Simulation summary

When Ag3Rh3Cu6Al4 (Cm) is calculated with LDA, the density of states N(E) averaged over approximately E_F ± 0.4 eV is 0.299 states/eV per atom.